[r2SCAN] Ag2ZnSiS4 [Pc]: ρ_calc = 4.36 g/cc, E_hull (compound itself excluded from the hull) = -15 meV per atom, atomisation energy per atom = 3.58 eV per atom [experiment: density 4.366 g/cm³ (monoclinic, calculated from X-ray cell)]
[r2SCAN] α-calcium pentafluoroaluminate: ρ_calc = 2.95 g/cc, E_hull (compound itself excluded from the hull) = 5 meV per atom, atomisation energy per atom = 5.46 eV per atom
[r²SCAN+rVV10] Tl2TiCl6 [Fm-3m]: ρ_calc = 4.86 g/cc, E_hull (compound itself excluded from the hull) = -88 meV per atom, atomisation energy per atom = 3.62 eV per atom
[PBEsol] YV3B2 [P6/mmm]: ρ_calc = 5.61 g/cc, DOS at E_F = 0.85 per eV per atom
[r²SCAN+rVV10] tungsten trioxide [Cmcm]: ρ_calc = 6.94 g/cc, E_hull (compound itself excluded from the hull) = 13 meV per atom, atomisation energy per atom = 6.55 eV per atom [experiment: WO3 (P21/c): cohesive energy 2439.8 kJ/mol (standard enthalpy of atomisation at 298 K); WO3 (monoclinic, P21/c): density 7.2 g/cm³]
[r2SCAN] LuNiGa5 [P4/mmm]: ρ_calc = 8.34 g/cc, E_hull (compound itself excluded from the hull) = -6 meV per atom, atomisation energy per atom = 3.77 eV per atom, DOS at E_F = 0.36 per eV per atom
[r2SCAN] KCuMnS2 [I-4m2]: ρ_calc = 3.61 g/cc, E_hull (compound itself excluded from the hull) = -17 meV per atom, atomisation energy per atom = 3.81 eV per atom
[r2SCAN] LiMgAuIn [F-43m]: ρ_calc = 8.00 g/cc, E_hull (compound itself excluded from the hull) = -13 meV per atom, atomisation energy per atom = 2.78 eV per atom, DOS at E_F = 0.22 per eV per atom
[r2SCAN] NaNbSe2 [P6_3/mmc]: ρ_calc = 5.57 g/cc, E_hull (compound itself excluded from the hull) = -31 meV per atom, atomisation energy per atom = 4.34 eV per atom
[r2SCAN] Na3SbF2 [P-3m1]: ρ_calc = 3.78 g/cc, E_hull (compound itself excluded from the hull) = 76 meV per atom, atomisation energy per atom = 3.30 eV per atom, DOS at E_F = 0.07 per eV per atom
[r2SCAN] KCa4(BO3)3 [Ama2]: ρ_calc = 3.15 g/cc, atomisation energy per atom = 6.17 eV per atom
[r2SCAN] CaYPdH5 [I4mm]: ρ_calc = 4.64 g/cc, E_hull (compound itself excluded from the hull) = 50 meV per atom, atomisation energy per atom = 3.37 eV per atom, DOS at E_F = 0.11 per eV per atom
[r2SCAN] SrY3Te4 [Pm-3m]: ρ_calc = 5.82 g/cc, E_hull (compound itself excluded from the hull) = 83 meV per atom, DOS at E_F = 0.49 per eV per atom
[r²SCAN+rVV10] (HF)3(NF3) [P1]: ρ_calc = 2.04 g/cc, atomisation energy per atom = 2.92 eV per atom
[r2SCAN] Ho2ZnTiO6 [Pmc2_1]: ρ_calc = 7.11 g/cc, E_hull (compound itself excluded from the hull) = 18 meV per atom
[r2SCAN] LaSb2O4Cl [P4/mmm]: ρ_calc = 5.98 g/cc, E_hull (compound itself excluded from the hull) = 96 meV per atom, atomisation energy per atom = 4.83 eV per atom
[PBEsol] BaIn2Cl6 [R-3]: ρ_calc = 2.84 g/cc
[PBE] NaMgPt2 [P4/mmm]: ρ_calc = 10.63 g/cc, E_hull (compound itself excluded from the hull) = 74 meV per atom, atomisation energy per atom = 3.90 eV per atom, DOS at E_F = 0.30 per eV per atom
[r²SCAN+rVV10] LiBI4 [I-4]: ρ_calc = 4.18 g/cc, atomisation energy per atom = 2.77 eV per atom
[r2SCAN] Zr5CuPb3 [P6_3/mcm]: ρ_calc = 9.64 g/cc, E_hull (compound itself excluded from the hull) = -43 meV per atom, atomisation energy per atom = 4.93 eV per atom, DOS at E_F = 0.68 per eV per atom
[r2SCAN] BaCaAl2Si2 [P-6m2]: ρ_calc = 3.22 g/cc, E_hull (compound itself excluded from the hull) = 0 meV per atom, atomisation energy per atom = 3.90 eV per atom, DOS at E_F = 0.35 per eV per atom
[r²SCAN+rVV10] SrIrH7 [P2_12_12_1]: ρ_calc = 5.58 g/cc, E_hull (compound itself excluded from the hull) = -17 meV per atom, atomisation energy per atom = 3.31 eV per atom
[r²SCAN+rVV10] MgTiNi2Bi2 [I-42d]: ρ_calc = 8.97 g/cc, E_hull (compound itself excluded from the hull) = -1 meV per atom, atomisation energy per atom = 3.94 eV per atom
[r2SCAN] CsCaLuF6 [F-43m]: ρ_calc = 4.46 g/cc, atomisation energy per atom = 5.37 eV per atom
[r2SCAN] KCu4AsS4 [P2_1]: ρ_calc = 4.26 g/cc, E_hull (compound itself excluded from the hull) = 21 meV per atom, atomisation energy per atom = 3.58 eV per atom
[r2SCAN] DyWB4 [Pbam]: ρ_calc = 10.21 g/cc, E_hull (compound itself excluded from the hull) = -47 meV per atom
[r2SCAN] LiAcTi2O6 [R3]: ρ_calc = 5.94 g/cc, E_hull (compound itself excluded from the hull) = 65 meV per atom, atomisation energy per atom = 6.45 eV per atom
[r2SCAN] PtP2 [Pnnm]: ρ_calc = 8.86 g/cc, atomisation energy per atom = 4.90 eV per atom [experiment: PtP2 (Pa-3): density 9.01 g/cm³]
[r²SCAN+rVV10] zircon-type LuPO4 [I41/amd]: ρ_calc = 6.58 g/cc, E_hull (compound itself excluded from the hull) = -196 meV per atom, atomisation energy per atom = 6.57 eV per atom [experiment: density 6.5 g/cm³ (single crystal, Ce-activated)]
[r²SCAN+rVV10] lithium hydroxide [P4/nmm]: ρ_calc = 1.56 g/cc, E_hull (compound itself excluded from the hull) = 7 meV per atom, atomisation energy per atom = 3.93 eV per atom [experiment: density 1.45 g/cm³ (tetragonal), cohesive energy 1111.1 kJ/mol (298.15 K, atomisation enthalpy at 298 K)]
[PBE] K2CoH5 [P4/mmm]: ρ_calc = 2.04 g/cc, E_hull (compound itself excluded from the hull) = -49 meV per atom, atomisation energy per atom = 2.41 eV per atom
[r²SCAN+rVV10] RbNa2Ag3Sb2 [R-3m]: ρ_calc = 5.32 g/cc, E_hull (compound itself excluded from the hull) = -5 meV per atom, atomisation energy per atom = 2.63 eV per atom